{"formula": "BaMgGa3", "case": "(100) film, about 14 Å thick", "xc": "hybrid DFT (HSE06)", "workfunction [eV]": 3.45}
{"formula": "Pt₂SSe₃", "case": "neutral S vacancy defect (site 1 of 2) in a sheet, 36-atom simulation cell", "xc": "GFN1-xTB (tight binding)", "computed largest energy gap near the Fermi level [eV]": 0.572, "computed HOMO-LUMO energy gap ΔEHL [eV]": 0.572}
{"formula": "triclinic CsCuAs", "sg": "P-1, triclinic", "xc": "r²SCAN+rVV10", "electronic density of states near the Fermi level (within about 0.4 eV) [states/eV per atom]": 0.596}
{"formula": "monoclinic Fe₂AgS₃", "sg": "P2₁/c, monoclinic", "case": "(010) surface, 9.2-Å-thick slab", "xc": "HISS", "computed Eg [eV]": 0.00}